Computed values

RuCu3Al3 (R3m), +1% uniaxial strain along [11-20] by HISS -> calculated VBM–CBM gap 0.00 eV
In$_2$AlGa$_5$P$_6$As$_2$ (Pm) by DFT (PBEsol) -> calculated VBM–CBM gap 0.81 eV